According to r²SCAN, Zn8S6SeTe (R3m) has a directionally averaged hole effective mass (harmonic mean) of 0.323 m_0.

According to GGA-PBEsol, rhombohedral ErZnAsO (R-3m, rhombohedral) (remark: doubtful) has a density of electronic states g(E) within roughly 0.2 eV on either side of the Fermi level of 1.450 states/eV per atom.

According to GGA-PBEsol, rhombohedral InGa<sub>5</sub>ScP<sub>7</sub> (R3m, rhombohedral) (remark: doubtful: the cell is unstable against strain in DFT) has an elastic stiffness c11 of 127.9 GPa, an elastic stiffness c12 of 55.88 GPa, an elastic stiffness c13 of 43.53 GPa, an elastic stiffness c33 of 155.5 GPa and an elastic stiffness c44 of -26.36 GPa.

At the LDA level, VNb2 (I4/mmm) shows a bulk modulus B of 192 GPa.

At the PET-MAD-S 1.6 (machine-learned potential) level, KMg4Bi3 (R-3m) shows a bulk modulus B of 28 GPa.

According to HSE06, tetragonal HfMo<sub>2</sub>VC<sub>4</sub> (I4/mmm, tetragonal) has a density of electronic states g(E) within roughly 0.2 eV on either side of the Fermi level of 0.416 states/eV per atom.

At the r2SCAN+D4 level, orthorhombic SrO<sub>3</sub> (Aea2, orthorhombic) (external pressure of 15 GPa) shows an ε<sub>∞</sub> (isotropic average) of 3.104 and a n<sub>avg</sub> (long-wavelength limit, mean over directions) of 1.762.

According to GGA-PBEsol, FeCo3Mn4 (Im-3m) has a net spin moment of 1.9 μ_B/atom.

At the r²SCAN level, cubic NaYOsH<sub>6</sub> (F-43m, cubic) (remark: without LO-TO splitting) shows a highest Γ-point phonon frequency of 2004 1/cm.

According to r²SCAN, TiCu2Ga (Fm-3m) (on the lattice of TiCu2Al) has a density of electronic states g(E) within roughly 0.2 eV on either side of the Fermi level of 0.394 states/eV per atom, an average Fermi velocity of 5.302 10⁵ m/s, an unscreened plasma energy averaged over polarisation directions of 4.823 eV and an orientation-averaged ρλ product of 11.59 10⁻¹⁶ Ω m².

At the GGA-PBEsol level, RuCuGa2 (P4/mmm) (on the lattice of RuIrGa2) (remark: doubtful) shows an average Fermi velocity of 5.442 10⁵ m/s.

At the MS-B86bl level, orthorhombic Zr<sub>3</sub>NiO (Cmcm, orthorhombic) shows a calculated energy band gap of 0.0 eV.